{"formula": "amorphous HfO2 with 6.7 OH per nm²", "case": "reaction [C3H3N2]H* + Hf(NMe2)4 → [C3H3N2]Hf(NMe2)3* + HNMe2 (Hf(NMe2)4 = tetrakis(dimethylamido)hafnium) at a full inhibitor layer of imidazole (bound by imidazole + OH* → C3H3N2* + H2O; 3.3 per nm²), 1.19 nm² cell", "xc": "rev-vdW-DF2//r2SCAN+rVV10", "remark": "not checked against measurements; one patch of a glass that a learned potential made", "ETS − E(separated reactants) [eV]": -0.80, "ΔE_rxn (separated reactants → adsorbed products) [eV]": -1.50, "reaction energy from the separated reactants to the separated products [eV]": -1.03}
{"formula": "methylated amorphous SiO2 (a model of SiOCH), with 2.8 Si-CH3 and 1.4 OH per nm², carrying the product of O-H* + CoCp(CO)2 → O-Co(CO)2* + CpH", "case": "reaction Co(CO)2* + H2 → CoH(CO)2* + H* (with that H on an atom that held the fragment), 1.45 nm² cell", "xc": "rev-vdW-DF2//r2SCAN+rVV10", "remark": "not checked against measurements; a structure isn't fully relaxed; one patch of a glass that a learned potential made; the slab may have a lower form", "ETS − E(separated reactants) [eV]": 0.33, "ΔE_rxn (separated reactants → adsorbed products) [eV]": -0.18}